Mg₄Rh₇As₆ (Im3̄m), neutral V_Rh (4-fold site), 34-atom cell, from the pure elements
functional: OFR2
remark: doubtful: it includes the strain energy of another functional's geometry
energy of formation: 1.30 eV

TiTaO₄ (001) surface (P2/c), 7.5 Å film
functional: r2SCAN+rVV10
WF: 3.83 eV

ordered Cd₀.₈Hg₀.₂S₀.₈Se₀.₂ (010) surface (Imm2), 8.3 Å film
functional: HSE06 hybrid DFT
mean NN distance: 2.500 angstrom
z_max − z_min of the slab's atomic positions: 6.803 angstrom
shortest interatomic distance d_min: 2.467 angstrom

CaRhN (P4/mmm)
functional: PET-MAD-S 1.6 (machine-learned potential)
wavenumber of the lowest-lying optical phonon at the Brillouin zone centre (negative if imaginary): 157.5 cm^-1

Cs₃TeO₄F (P4̄3m), Cl_O, 1 in 16
functional: r2SCAN meta-GGA
lattice constant a: 6.262 angstrom
avg. dopant–NN distance: 2.769 angstrom
volumetric strain based on volume per atom: 3.980 %

IrPt₃B₈ (Fmm2)
functional: r2SCAN meta-GGA
V/N: 9.9 A^3/atom

Hf₂CoN₂ (001) surface (I4/mmm), 17.4 Å film
functional: DFT-LDA
electronic DOS in a window of about ±0.2 eV centered on the Fermi energy: 0.392 states/eV per atom

Cd₅HgSe₅Te (Cm), neutral V_Se (site 5 of 5), 36-atom cell
functional: DFT (PBEsol)
mean radial displacement of the defect's first coordination shell (positive outward): -0.123 angstrom
largest displacement of a host atom: 1.443 angstrom

TiO₂-II (Pbcn), Ir_Ti, 1 in 8
functional: rev-vdW-DF2
remark: doubtful: it includes the strain energy of another functional's geometry
substitution energy E_sub: 7.90 eV

ordered HfPtS₁.₅Se₂.₅ (Cm), sheet, 1 layer
functional: r2SCAN+D3(BJ)
remark: doubtful
conduction band minimum below the vacuum level: 4.98 eV

Sc₂CoSiGe (010) surface (C2/m), 3.9 Å film
functional: DFT (PBEsol)
surface energy σ: 2.03 J m⁻²

CsSnBi (P63mc), (10-10) surface, 7.9 Å film
functional: N12
remark: doubtful: it includes the strain energy of another functional's geometry
surface energy σ: 0.30 J m⁻²

MnCu3Te4 (P-43m), neutral Cu vacancy, 32-atom cell
functional: DFT (PBEsol)
mean radial displacement of the defect's first coordination shell (positive outward): -0.298 angstrom
largest displacement of a host atom: 0.311 angstrom

Pt₅NiGeSi₂ (010) surface (Amm2), 11.5 Å film
functional: r2SCAN+rVV10
electronic DOS in a window of about ±0.2 eV centered on the Fermi energy: 0.245 states/eV per atom

AgGeTaO5 (C2/c), neutral Ge vacancy, 32-atom cell
functional: HSE12
theoretical largest Eg near the Fermi energy: 3.552 eV
theoretical energy gap between occupied and unoccupied states: 0.682 eV

Zr₂Ir₃PtSi₄ (C222), Ti_Zr, 1 in 6
functional: r2SCAN meta-GGA
substitution energy E_sub: 1.22 eV

ScPdGa (P-62m)
functional: TASK
electronic DOS in a window of about ±0.2 eV centered on the Fermi energy: 0.545 states/eV per atom

HoOH (110) surface (F4̄3m), 5.5 Å film
functional: DFT (PBEsol)
magnetic moment per atom: 1.33 μ_B/atom

β2-Na₂UF₆, neutral V_Na, 27-atom cell, from the pure elements
functional: SevenNet-0+D3(BJ) (machine-learned potential)
energy of formation: 2.75 eV

Cu₂GeSe₃ (100) surface (Cmc2₁), 11.7 Å film
functional: HSE06 hybrid DFT
ionization potential (IP): 5.38 eV

Ba3Ga4Si2 (C2/m), neutral Ga vacancy (next to 1 Ga and 2 Si), 27-atom cell
functional: r2SCAN+SOC
electronic DOS in a window of about ±0.4 eV centered on the Fermi energy: 0.468 states/eV per atom

CuInSbS₄ (Imma)
functional: BEEF-vdW
E_form: -0.38 eV atom⁻¹

Ru₂Al₃ (I4/mmm), Co_Al (next to 6 Al and 8 Ru), 1 in 15
functional: r2SCAN meta-GGA
substitution energy E_sub: 1.99 eV

CdAlInO₄ (Imma)
functional: HSE06 hybrid DFT
θD from elastic constants: 469.8 K

LiAg₃Ru₂O₆ (010) surface (C2/m), 4.4 Å film
functional: DFT (PBEsol)
magnetic moment per atom: 0.13 μ_B/atom

TiTa₃Co₈ (P4̄m2)
functional: PBEsol+DMFT
largest screened d-shell local moment in the paramagnetic phase: 0.292 μ_B
largest instantaneous d-electron local moment: 1.621 μ_B

BaSr2Ca4 (P3m1), (11-20) surface, 4.0 Å film
functional: HSE06 hybrid DFT
WF: 2.63 eV

Hf₃Zr₂CN₄ (110) surface (I4/mmm), 9.1 Å film
functional: r2SCAN meta-GGA
remark: doubtful: it includes the strain energy of another functional's geometry
surface energy σ: 1.64 J m⁻²

Cs₂BaI₄ (010) surface (C2/m), 7.6 Å film
functional: HISS
theoretical band-gap energy: 4.24 eV

FeNi₂O₄ (Fd3̄m), Mg_Ni, 25% Mg
functional: DFT (PBEsol)
remark: doubtful: two programs disagree under PBEsol
electronic DOS in a window of about ±0.4 eV centered on the Fermi energy: 0.483 states/eV per atom
net spin magnetization integrated over the cell: 5.999 μ_B
max. atomic spin moment ms: 3.494 μ_B

InGa₃Al₂P₆ (Pmm2), Cd_Al (site 1 of 2), 1 in 4
functional: TPSS
theoretical largest Eg near the Fermi energy: 1.301 eV
theoretical energy gap between occupied and unoccupied states: 0.000 eV

AcFBrI (R3m), sheet, 3 layers
functional: HSEsol
theoretical band-gap energy: 4.31 eV